Q: What does DFT-r2SCAN give for the (010) surface plane of ScHfAu4 [C2/m] (film thickness 8.8 Å)?
A: The density of states within about 0.2 eV of the Fermi level is 0.477 states/eV per atom.

Q: What does r2SCAN+SOC give for the (010) surface plane of TaPt5 [Cmmm] (film thickness 11.8 Å)?
A: The density of states within about 0.2 eV of the Fermi level is 0.649 states/eV per atom.

Task: estimate the WC result for the (100) surface plane of CaRh2Al2 [P4/mbm] (film thickness 11.1 Å).
Answer: density of states within about 0.2 eV of the Fermi level 0.398 states/eV per atom

Q: What does r2SCAN+D3(BJ) give for Hf2TaSe6 [C2/m]?
A: The density of states within about 0.2 eV of the Fermi level is 0.309 states/eV per atom.